First-principles data

AgBa3O6Sb (R-3c) by DFT-r2SCAN -> ε_s 15.1
AgC12N2H8Cl (C2) by r2SCAN+rVV10 and r2SCAN (remark: signs depend on the cell's orientation) -> piezoelectric tensor component e14 -0.02 C m⁻², piezoelectric tensor component e16 -0.02 C m⁻², piezoelectric tensor component e21 0.01 C m⁻², piezoelectric tensor component e22 0.21 C m⁻², piezoelectric tensor component e23 0.14 C m⁻², piezoelectric tensor component e25 -0.03 C m⁻²
CuLuO2 (R-3m), free carriers (electrons) by r2SCAN + spin-orbit coupling -> Seebeck coefficient at 900 K and a carrier concentration of 1e+18 cm⁻³ -657 μV/K, Seebeck coefficient at 900 K and a carrier concentration of 1e+19 cm⁻³ -460 μV/K, Seebeck coefficient at 900 K and a carrier concentration of 1e+20 cm⁻³ -277 μV/K, Seebeck coefficient at 900 K and a carrier concentration of 1e+21 cm⁻³ -144 μV/K
NaPPdS4 (I4/mcm) by r2SCAN + spin-orbit coupling (remark: The undoped crystal's own electrons and holes change the coefficient by 10 μV/K or more up to 10¹⁸ per cm³ at 900 K, and the second set's often at heavier doping and lower temperature too. Those values hang on the gap, and on giving electrons and holes the same relaxation time. r2SCAN usually makes a gap too narrow. HSE06 gives these bands a gap of 2.25 eV) -> intrinsic S at T = 900 K (DOS scattering model) -482 μV/K